r2SCAN run on monoclinic SnPtS₄ (space group P2/m) finished: m_e* = 0.48 m_0
PBEsol run on trigonal La₂O₂Se (space group P3̄m1), ε_biax = +1% in the (101̄0) plane (remark: doubtful) finished: m_e* = 0.84 m_0
PBE+D3(BJ) run on CuBiSCl2 (space group Cmcm), -1% uniaxial strain along [100] finished: m_e* = 0.44 m_0
GLLB-SC run on LiNbO3-type ZnGeO3 (space group R3c), +2% biaxial strain in the (10-10) plane finished: m_e* = 0.24 m_0
GLLB-SC run on trigonal Ba₂SrSi₆N₂O₁₂ (space group P3), P = 6 GPa finished: m_e* = 0.52 m_0
r2SCAN run on tetragonal HfZrSn₂O₈ (space group I4̄) finished: m_e* = 0.45 m_0
LDA run on tetragonal CsRbClI (space group P4mm), ε_biax = -3.6% in the (001) plane finished: m_e* = 0.37 m_0
PBEsol run on antifluorite Mg₂C, -1.2% uniaxial strain parallel to [001] (remark: doubtful) finished: m_e* = 0.26 m_0
PBEsol run on orthorhombic BaSrZrTiO₆ (space group Pmm2), ε_biax = +1.5% in the (001) plane finished: m_e* = 1.52 m_0
mBJ run on rhombohedral Li₄AuCuSb₂ (space group R3m) (remark: doubtful) finished: m_e* = 0.21 m_0
LDA run on trigonal ZrSnS₂Se₂ (space group P3m1), -1% uniaxial strain parallel to [11̄00] (remark: doubtful: the gap is so narrow that the bands may be inverted) finished: m_e* = 0.37 m_0
LDA run on orthorhombic ordered Sn₀.₅Ge₀.₅Se (space group Pmc2₁) finished: m_e* = 0.25 m_0
r2SCAN run on tetragonal Pb₂ScNbO₆ (space group P4/mmm) (remark: doubtful) finished: m_e* = 0.47 m_0
r2SCAN run on tetragonal Al₂ScInN₄ (space group I4̄m2) finished: m_e* = 0.53 m_0
PBE run on tetragonal BaCd₂PAs (space group P4mm) finished: m_e* = 0.21 m_0
RPBE run on trigonal ordered ZnSe₀.₅Te₀.₅ (space group P3m1) finished: m_e* = 0.08 m_0
PBEsol run on monoclinic Y₄PO₄I (space group C2/m) (remark: doubtful: the gap is so narrow that the bands may be inverted) finished: m_e* = 1.93 m_0
r2SCAN run on monoclinic HfSi₂O₆ (space group C2) finished: m_e* = 0.53 m_0
LDA run on trigonal ordered CdS₀.₅Se₀.₅ (space group P3m1) finished: m_e* = 0.05 m_0
r²SCAN+D3(BJ) run on orthorhombic InB₃N₄ (space group Imm2) (remark: doubtful: the gap is so narrow that the bands may be inverted) finished: m_e* = 0.66 m_0
LDA run on orthorhombic ordered Mo₀.₇₅W₀.₂₅S₂ (space group Imm2), under biaxial strain of +1.5% in the (010) plane, other dimensions fixed (remark: doubtful) finished: m_e* = 0.60 m_0
PBE run on NaLaHf2O6 (space group P4/mmm) (remark: doubtful) finished: m_e* = 0.60 m_0
PBEsol+D3(BJ) run on monoclinic InGa₆AlN₈ (space group Cm), [100] axis strained by +3%, remaining dimensions unchanged finished: m_e* = 0.15 m_0
GLLB-SC run on trigonal ordered ZnS₀.₅Se₀.₅ (space group P3m1) finished: m_e* = 0.17 m_0
PBEsol run on tetragonal LiAuCl₂ (space group P4/mmm) finished: m_e* = 0.27 m_0
r2SCAN run on tetragonal CsKHCl (space group P4mm) finished: m_e* = 0.90 m_0
PW91 run on Ga4Al2PAs5 (space group Cm), +3% biaxial strain in the (100) plane (remark: doubtful: the gap is so narrow that the bands may be inverted) finished: m_e* = 0.03 m_0
GFN1-xTB (tight binding) run on monoclinic B₅NP₄ (space group Cm), -2% uniaxial strain parallel to [010] finished: m_e* = 0.62 m_0
r2SCAN run on trigonal Tl₄V₂O₇ (space group P3̄m1), +1% uniaxial strain parallel to [11̄00] (remark: doubtful) finished: m_e* = 1.39 m_0
rev-vdW-DF2 run on paraelectric SbSI (space group Pnma), [010] axis strained by +2.4%, remaining dimensions unchanged finished: m_e* = 0.34 m_0
PBE+D2 run on monoclinic ScIn₂AlN₄ (space group Cm) finished: m_e* = 0.20 m_0
PBEsol run on monoclinic Cd₃ZnSSe₃ (space group Cm), under biaxial strain of +3% in the (001) plane, other dimensions fixed finished: m_e* = 0.06 m_0